Calculated properties

hexagonal VSe (vanadium monoselenide) (space group P6₃/mmc), +2.4% uniaxial strain along [1-100], other dimensions held; r²SCAN (remark: not the ground state); mean nearest-neighbour (NN) spacing: 2.696 Å; minimum first-shell distance around Se: 2.696 Å; maximum distance from Se to its first-shell neighbors: 2.715 Å
hexagonal PtZr₃Hf₃Sb₂ (space group P6̄2m), +0.5% biaxial strain in the (11-20) plane; GGA-PBEsol; V/N: 21.1 Å^3/atom
orthorhombic Al₂Ru (space group Fddd), +2.4% uniaxial strain along [010]; sX-LDA; calculated E_g^dir: 1.395 eV
Ba3GeO (space group Pm-3m); GGA-PBEsol; V/N: 29.8 Å^3/atom
cubic YCd (space group Pm3̄m), on the lattice of ZnY; PET-MAD-S 1.6 (machine-learned potential); bulk modulus B_0: 89 GPa
monoclinic Al₆WTi (space group C2/m); rev-vdW-DF2; calculated bandgap: 0.00 eV
VSi4 (space group Im-3m); MACE-MPA-0 (machine-learned potential); bulk modulus B_0: 113 GPa
orthorhombic Ni₃Pt₅ (space group Cmmm), spins ferromagnetic; GGA-PBEsol; total magnetic moment per atom: 0.36 μ_B/atom